We ran r²SCAN+rVV10 shifted to the HSE06 gap on C₁₆H₂₈Cu₄I₄N₄O₂S₂ (P1̄, no. 2) and found that its principal refractive index at 589 nm (20° from a) is 1.81, its refractive index at 39° from [001] at a wavelength of 589 nm is 1.88 and its n(589 nm) at 18° from the b axis is 1.92.